Computed values

Q: What does rev-vdW-DF2 give for the reaction Hf(N(CH3)2)2CpN* → Hf(N(CH3)2)2(Cp)* + N* on Hf/N-terminated HfN(100) (remark: this method puts whole depositions too far uphill)?
A: The reaction energy (each species adsorbed separately) is 2.00 eV.

Q: What does r2SCAN+rVV10 give for the reaction Te-O + HF → Te-F + H-O of one molecule with one Te-O bond in vitreous TeO₂ (for cleavage of one 2.22 Å bond selected for a low transition-state energy, where the attacked Te has 4 O neighbors and the departing O has 2 Te neighbors, with an Te–O–Te angle of 132°) (remark: this method missed its lab check on reaction energies; a learned potential made the glass; other bonds change too; the molecule splits at another bond first)?
A: The reaction energy (from the free gas and the empty glass, negative if favourable) is -0.40 eV.

Q: What does r2SCAN+rVV10//rev-vdW-DF2 give for the formation of C* and F* from surface-bound CF on the (0001) facet of Ru with preadsorbed O at an areal density of 3.9 nm⁻² (surface cell area 1.02 nm²) (remark: not checked against measurements)?
A: The reaction energy (each species adsorbed separately) is -0.25 eV.

Task: estimate the RPBE//rev-vdW-DF2 result for the splitting of adsorbed cyclo[CH(SiI₃)CHCHCHCH] into surface-bound cyclopentadienyl and SiI₃ on the silicon-terminated (210) face of HfSi (lattice constants b < c < a) (remark: not checked against measurements; an adsorbate has partly split).
Answer: reaction energy (each species adsorbed separately) -1.48 eV

Q: What does rev-vdW-DF2 give for decomposition of adsorbed SiI₂CH₃ to adsorbed CH₃ and adsorbed SiI₂ on Si/Ti-terminated Ti₅Si₃(0001) (remark: not checked against measurements; the program warned about an electronic state)?
A: The reaction energy (each species adsorbed separately) is -0.59 eV.

Task: estimate the r2SCAN+rVV10//rev-vdW-DF2 result for H₂O* dissociation to OH* + H* on Br/Mo(321) with 7.2 Br atoms/nm² (surface cell area 1.11 nm²) (remark: not checked against measurements).
Answer: reaction energy (each species adsorbed separately) -1.40 eV

Q: What does r2SCAN+rVV10 give for the reaction Si-O + H2S → Si-SH + H-O of one molecule with one Si-O bond in SiO₂ glass with six Si atoms per OH group (represented by Si₃₆O₇₅H₆) (one representative site, d(Si–O) = 1.59 Å, ∠Si–O–Si = 172°, attacked Si bound to 4 O, leaving O to 2 Si) (remark: this method missed its lab check on reaction energies; the glass is a bond-switching model; the attacked bond doesn't fully break)?
A: The reaction energy (from the free gas and the empty glass, negative if favourable) is 1.63 eV.

Task: estimate the optB88-vdW//rev-vdW-DF2 result for the surface step CH₃* + O* → CH₂* + OH* on the (100) face of iridium (remark: not checked against measurements).
Answer: reaction energy (each species adsorbed separately) -0.43 eV

Q: What does RPBE//r2SCAN+rVV10 give for the reaction GeH3* + H* → GeH2* + H2(g) (elimination from an adsorbed fragment; the group's H leaves with the other site's H) at two bonded surface atoms (Ge-GeH3 and Ge-H) on otherwise H-terminated Ge(110) (1.36 nm² surface cell) (remark: not checked against measurements; other bonds change too)?
A: The reaction energy (to the separated products) is 1.01 eV, the reaction energy (to the adsorbed products, before desorption) is 1.04 eV and the desorption energy of the gaseous product is -0.03 eV.

Q: What does rev-vdW-DF2//r2SCAN+rVV10 give for the reaction O-H* + GaCl3 → O-GaCl2* + HCl (first ligand exchange) on hydroxylated bixbyite In₂O₃(111) (3.4 bridging OH nm⁻²) (1.78 nm² surface cell) (remark: not checked against measurements; other bonds change too)?
A: The reaction energy (from the separated reactants to the separated products) is -0.89 eV, the reaction energy (from the separated reactants to the adsorbed products, before desorption) is -1.05 eV and the desorption energy of the gaseous product is 0.16 eV.

Task: estimate the r2SCAN+rVV10//rev-vdW-DF2 result for the reaction cyclo[CH2CH2CH2CH2CH]* → cyclo[CH2CH2CH2CHCH]* + H* on Al-terminated Ni2Al3(10-11) (remark: not checked against measurements).
Answer: reaction energy (each species adsorbed separately) -0.23 eV

Q: What does rev-vdW-DF2 give for the reaction SiH2I2* → SiHI2* + H* on Ru/Si-terminated CsCl-type RuSi(110) precovered with 5.1 I per nm² (0.97 nm² cell) (remark: not checked against measurements; the layer rearranges into a higher form than its reference, and a lower one may exist)?
A: The reaction energy (each species adsorbed separately) is -0.04 eV.

Task: estimate the rev-vdW-DF2 result for the reaction MoO2I* → MoO2* + I* on Si-terminated Mo5Si3(110) (remark: this method puts whole depositions too far uphill).
Answer: reaction energy (each species adsorbed separately) 0.12 eV

Q: What does optB88-vdW//rev-vdW-DF2 give for the decomposition of SiHCl₃* to SiHCl₂* + Cl* over Ni/Si-terminated NiSi(111) in the presence of coadsorbed CO (8.6 nm⁻²) (surface cell area 1.16 nm²) (remark: not checked against measurements; the surface itself rearranges; the layer rearranges into a higher form than its reference, and a lower one may exist)?
A: The reaction energy (each species adsorbed separately) is -0.05 eV.

Q: What does ωB97M-V//r2SCAN+rVV10 give for the etch step *TiCl3 + HCl(g) → *TiCl3-Cl + H (on 1 Cl) (HCl splitting its H-Cl bond; once the site has reacted with 3 HCl) on bare anatase TiO2(001) (1.28 nm² cell) (remark: not checked against measurements; other bonds change too; the product isn't quite the equation's; the surface is metastable, as it has a lower form)?
A: The reaction energy (from the separated reactants to the product) is -0.71 eV.

Task: estimate the RPBE//r2SCAN+rVV10 result for the reaction O-H* + O-WF5* → (O)2WF4* + HF (later ligand exchange; following O-H* + WF6 → O-WF5* + HF; the grafted W is bonded to two O of the surface) on hydroxylated m-HfO₂(1̄11) with 2.3 terminal and 2.3 bridging OH per nm² (1.31 nm² supercell) (remark: not checked against measurements).
Answer: reaction energy (to the separated products) 1.35 eV, reaction energy (to the adsorbed products, before desorption) 1.06 eV and desorption energy of the gaseous product 0.29 eV